Calculated properties

Q: What does r²SCAN give for CaMg3Te4 [P-43m, no. 215]?
A: The magnetic moment is 0.00 μB per atom.

Task: estimate the r2SCAN+U result for CoTeO4 [I41md].
Answer: magnetic moment 0.00 μB per atom

Task: estimate the r²SCAN result for K2Ga2GeAs4 [Ibam, no. 72].
Answer: magnetic moment 0.00 μB per atom

Task: estimate the r²SCAN result for KMg2Fe3S7 [R3m, no. 160].
Answer: magnetic moment 0.00 μB per atom